Computed values

crystal  space group  method  result
Si2P2S  Cmc21  r2SCAN+rVV10  average volume per atom 20.0 Å3/atom
BiZrTe3  R3m  r2SCAN+D3  density 7.25 g/cm^3; decomposition energy (negative if stable) 142 meV atom⁻¹; density of states at the Fermi energy 0.64 per eV per atom
ordered Ge0.5Si0.5Se2  I-4  HSE06  net magnetic moment μ 0.00 μB/atom
MgAc2O4  I4/mmm  r2SCAN  net magnetic moment μ 0.00 μB/atom
Si3As2Se8  Pccm  r2SCAN, from the optical spectrum  Drude plasma energy ħω_p 4.38 eV
CdAu6Y2  Fmmm  r2SCAN  density 13.47 g/cm^3; decomposition energy (negative if stable) 31 meV atom⁻¹; cohesive energy of the solid 3.96 eV atom⁻¹; density of states at the Fermi energy 0.37 per eV per atom
PbPoO3  Cc  r2SCAN+rVV10  density 9.54 g/cm^3; cohesive energy of the solid 3.99 eV atom⁻¹
Na2HgSiO4  I-4  r2SCAN  average volume per atom 14.0 Å3/atom